Simulation summary

orthorhombic BeZnTe2 in Pmn21, no. 31 by r²SCAN+rVV10 -> isochoric specific heat capacity (298 K) 0.273 kJ/(kg K)